DFT results

orthorhombic BeCd3Te2Se2 in No. 35 by r²SCAN-L → energy of mixing ΔE_mix (reference states: BeCd3Se4 and BeCd3Te4, both in space group P-43m) 16.31 meV atom⁻¹